Computed values

| Compound | Space group | Functional | Cell volume per atom [Å3/atom] |
|---|---|---|---|
| ScCrO3 | Pnma | r²SCAN+rVV10 | 10 |